DFT results

cubic MnS$_{2}$ (manganese disulfide) (space group Fd$\bar{3}$m, cubic), Cr substituting for Mn (Cr$_\text{Mn}$), 25% Cr; DFT-PBEsol (remark: doubtful: the average over energy may be far from the value at the Fermi level itself, and can even change the other way); spin polarisation near the Fermi level: 25.05 %